Formula  Case  Method  Remark  Zn 2p3/2 XPS binding energy referred to the vacuum level of the surface before adsorption and calibrated to a single measured peak [eV]
pristine am-InGaZnO₄ surface  surface Zn atom (bonded to 3 O, and to N of the adsorbate; 1.5 Å below the adsorbate-free surface's top heavy atom) beside intact adsorbed SiH3(NMe2), adsorbate coverage of 0.86 per nm²  HSE06 ΔSCF on r2SCAN+rVV10 geometries  its lab check passed, but had no case like this; one small patch, and a learned potential made the glass; its calibration, in a metal, may not carry over; at best metastable, as a reacted form is lower  1027.44